DFT results

formula & space group & functional & result \\
\hline
monoclinic Ge$_2$IrLa$_2$ & C2/m, monoclinic & r2SCAN meta-GGA & elastic modulus c$_{11}$ 111 GPa; elastic modulus c$_{12}$ 57.3 GPa; elastic modulus c$_{13}$ 47.3 GPa; elastic modulus c$_{22}$ 146 GPa; elastic modulus c$_{23}$ 67.7 GPa; elastic modulus c$_{33}$ 141 GPa \\
trigonal SSeTa & P-3m1, trigonal & r²SCAN+rVV10 & C$_{abs}$/V of a small sphere in water (400–700 nm) 5.8 μm²/μm³; C$_{abs}$/V of a small sphere in water (700–1350 nm) 2.9 μm²/μm³ \\
Li5NI2 & Immm & r2SCAN meta-GGA & Pugh's ductility index (B/G) 1.68; longitudinal wave velocity 3.77 km s⁻¹; S-wave velocity V$_S$ 2.17 km s⁻¹; average sound velocity 2.41 km s⁻¹; Debye temperature T$_D$ 263 K; κ$_L$,min 0.60 W m⁻¹ K⁻¹ \\
monoclinic AgLa$_3$Pt & C2/m, monoclinic & r2SCAN meta-GGA & μ_0M_s 0.010 T; spin polarization P at the Fermi energy 5 % \\